compound	symmetry	theory	result
FeAl3Si2	Pbcn	r²SCAN	average frequency weighted by the Fe partial VDOS 264 cm^-1; average frequency weighted by the Al partial VDOS 276 cm^-1; average frequency weighted by the Si partial VDOS 272 cm^-1
Ba3Nb2O7	I4/mmm, tetragonal	r²SCAN	average frequency weighted by the Ba partial VDOS 105 cm^-1; average frequency weighted by the Nb partial VDOS 244 cm^-1; average frequency weighted by the O partial VDOS 375 cm^-1
ordered Mg0.5Hg0.5Se	P1, triclinic	r2SCAN+rVV10	average frequency weighted by the Mg partial VDOS 233 cm^-1; average frequency weighted by the Hg partial VDOS 61 cm^-1; average frequency weighted by the Se partial VDOS 136 cm^-1
MgFe3Cr8O16	P-4m2	r2SCAN+U	average frequency weighted by the Mg partial VDOS 348 cm^-1; average frequency weighted by the Fe partial VDOS 191 cm^-1; average frequency weighted by the Cr partial VDOS 322 cm^-1; average frequency weighted by the O partial VDOS 483 cm^-1
Ca2AlCrO5	Ima2, orthorhombic	r2SCAN+U	average frequency weighted by the Ca partial VDOS 221 cm^-1; average frequency weighted by the Al partial VDOS 481 cm^-1; average frequency weighted by the Cr partial VDOS 325 cm^-1; average frequency weighted by the O partial VDOS 440 cm^-1
Li3BP2O8	P-1, triclinic	r²SCAN	average frequency weighted by the Li partial VDOS 371 cm^-1; average frequency weighted by the B partial VDOS 837 cm^-1; average frequency weighted by the P partial VDOS 653 cm^-1; average frequency weighted by the O partial VDOS 548 cm^-1
ZrPdGe	Pnma, orthorhombic	r²SCAN	centroid of the phonon DOS 165 cm^-1; first-moment Debye temperature 317 K; largest phonon band gap 7 cm^-1; phonon zero-point energy E_ZP 30.7 meV/atom; c_V(298 K) 0.261 kJ/(kg K)
HfGe2	Cmcm, orthorhombic	r²SCAN	average frequency weighted by the Hf partial VDOS 121 cm^-1; average frequency weighted by the Ge partial VDOS 171 cm^-1